Calculated properties

Q: What does rigid-ion Morse (force field) give for tetragonal ordered Mg0.8Zn0.2O (I4/mmm)?
A: The bulk modulus is 172 GPa.

Task: estimate the DFT (PBE) result for orthorhombic Mg1 O10 Zn1 Zr4 (Amm2).
Answer: electron effective mass 1.79 electron masses

Task: estimate the SevenNet-l3i5 (machine-learned potential) result for Co2Ni3Si10 (R-3m) (+1.6% biaxial strain in the (0001) plane, other dimensions held).
Answer: energy relative to the unstrained cell 6.966 meV/atom and mean in-plane stress, positive in tension 5.059 GPa

Task: estimate the DFT (PBE) result for monoclinic ordered Ge0.8125Sn0.1875 (Cm).
Answer: density of states within about 0.4 eV of the Fermi level 0.085 states/eV per atom

Q: What does PET-MAD-S 1.6 (machine-learned potential) give for monoclinic sodium aluminum molybdate (P2) (remark: without LO-TO splitting)?
A: The highest zone-center phonon is 898 cm⁻¹.

Q: What does PET-OMat-S (machine-learned potential) give for jacutingaite (Pt2HgSe3)?
A: The formation energy is -0.4 eV per atom.

Task: estimate the DFT (PBE) result for tetragonal Nb1 O6 Pb2 Zr1 (P4/mmm) (-4.5% (001) biaxial strain).
Answer: density of states within about 0.2 eV of the Fermi level 0.342 states/eV per atom and mean in-plane stress, positive in tension -19.07 GPa

Task: estimate the PBE+D4 result for α-lithium aluminate (-0.75% (0001) biaxial strain).
Answer: hole mass (harmonic mean over directions) 1.718 m_e, energy relative to the unstrained cell 1.405 meV/atom and mean in-plane stress, positive in tension -3.812 GPa

Q: What does MACE-MPA-0 (machine-learned potential) give for orthorhombic Cu7 Ni1 (Cmmm)?
A: The formation energy is 0.0 eV per atom.

Q: What does DFT-LDA give for hexagonal ordered Si0.5Ge0.5 (P63/mmc)?
A: The mean Fermi velocity is 11.69 10⁵ m/s.

Task: estimate the DFT (PBEsol) result for monoclinic ordered Sn0.25Si0.75O2 (C2/m) (+2% (010) biaxial strain, out-of-plane dimension fixed).
Answer: mean distance to the nearest neighbour 1.816 Å, shortest distance from O to its first shell of neighbours 1.774 Å and longest distance from O to its first shell of neighbours 2.014 Å

Task: estimate the DFT (PBE) result for monoclinic Co2 Hf3 Sn4 (Cm).
Answer: lattice constant a 11.66 Å, lattice constant b 4.059 Å, lattice constant c 15.45 Å and β of the conventional cell 96.80 °

Q: What does DFT (PBE) give for orthorhombic Ba1 Ca1 Hf1 O6 Zr1 (Pmmm) (at a pressure of 6 GPa)?
A: The computed band gap is 3.5 eV.

Task: estimate the DFT (PBE) result for orthorhombic ordered Sn0.1Si0.4Ge0.5 (Imm2) ([001], [100] shear strain component = +4.5%).
Answer: mean distance to the nearest neighbour 2.435 Å, shortest distance from Si to its first shell of neighbours 2.415 Å and longest distance from Si to its first shell of neighbours 2.483 Å

Task: estimate the DFT-LDA result for SnPSe3 (P21/c) (-2% uniaxial strain along [100]).
Answer: hole mass (harmonic mean over directions) 0.431 m_e, energy relative to the unstrained cell 1.188 meV/atom and uniaxial stress, positive in tension -0.792 GPa

Task: estimate the HSE06@PBE result for wurtzite aluminum antimonide (P63mc).
Answer: computed smallest direct gap 1.589 eV
As measured, AlSb (F-43m) has a smallest direct gap of 2.15 eV.